Computed values

| Crystal | Symmetry | System | Theory | Formation energy from the elements [eV atom⁻¹] | observed |
|---|---|---|---|---|---|
| Fe2Ni2Ir | P63/mmc, no. 194 | - | DFT-r2SCAN | 0.0 | - |
| Ta3V | R-3m | - | DFT-r2SCAN | 0.0 | - |
| SiAs2Se5 | C2/m, no. 12 | - | r2SCAN+rVV10 | -0.2 | - |
| Sc3Zr3Si2P4S24Cl | P1 | - | DFT-r2SCAN | -1.1 | - |
| SrCaMoO5 | P21, no. 4 | - | DFT-r2SCAN | -2.8 | - |
| MgTiCl4 | P2/c, no. 13 | - | r2SCAN+rVV10 | -2.0 | - |
| Au6AlSi | C2, no. 5 | - | DFT-r2SCAN | -0.1 | - |
| TiCN2 | R-3m, no. 166 | - | DFT-r2SCAN | -0.5 | - |
| KMn3Fe2O8(OH)3 | P63/m, no. 176 | - | r2SCAN+U | -1.7 | - |
| B-V2O5 | - | - | r2SCAN+rVV10 | -2.5 | V2O5 (Pmmn): formation enthalpy = -373 kcal/mol (298 K) |
| AlCO4 | P-1 | - | r2SCAN+rVV10 | -2.1 | - |
| Rh2InSb | Pmn21 | - | DFT-r2SCAN | -0.4 | - |
| Mg3Cd2O5 | P21/m | no spin | DFT-r2SCAN | -2.2 | - |
| CaAu3BiF2 | P4mm | - | DFT-r2SCAN | -1.7 | - |
| Ag2RhSiSe5 | C2/m, no. 12 | - | r2SCAN+rVV10 | -0.3 | - |
| Ta7C | P63/mmc | - | DFT-r2SCAN | 0.0 | - |
| Ag(BF4)F | P4/n, no. 85 | - | DFT-r2SCAN | -2.3 | - |
| Pd6Se | Pnma, no. 62 | - | DFT-r2SCAN | 0.0 | - |
| Co2GaF7 | P21/c, no. 14 | - | r2SCAN+U | -2.6 | - |
| AuInHfO5 | P212121, no. 19 | - | DFT-r2SCAN | -2.0 | - |
| CaY2HfSe6 | R3, no. 146 | - | DFT-r2SCAN | -2.0 | - |
| ZnCoO2 | Pna21 | - | r2SCANh | -1.5 | - |
| NiCoMoS4 | I-4, no. 82 | - | r2SCAN+rVV10 | -0.7 | - |
| CrCl2 | Cmc21, no. 36 | - | r2SCAN+rVV10 | -1.4 | CrCl2 (orthorhombic, Pnnm): formation enthalpy = -94.5 kcal/mol (298 K) |
| MgIn2Ga | P1, no. 1 | - | DFT-r2SCAN | -0.1 | - |
| MgSiO2(CO3) | P21, no. 4 | - | r2SCAN+rVV10 | -2.4 | - |
| LiAlHO | Pm, no. 6 | - | r2SCAN+rVV10 | -1.4 | - |
| CsGaO2 | I-42d, no. 122 | - | r2SCAN+rVV10 | -2.1 | - |
| SrCaSi2F12 | P-42m, no. 111 | - | DFT-r2SCAN | -3.8 | - |
| Cs3Rb(O2)3 | R-3c, no. 167 | - | r2SCAN+rVV10 | -1.1 | - |
| Mg2MoSe3 | P1, no. 1 | - | r2SCAN+rVV10 | -1.1 | - |
| Sc2Te2Se | P3112, no. 151 | - | r2SCAN+rVV10 | -1.6 | - |